We ran r²SCAN on VFe2Rh3 (space group Cmmm) and found that its density of states at the Fermi level is 0.69 per eV per atom.

When CsTl3(SeO3)2 (space group P-3) is calculated with HSE, the computed direct gap Eg^dir is 4.11 eV, the computed band gap including spin-orbit coupling is 3.55 eV and the computed direct band gap with SOC is 3.74 eV.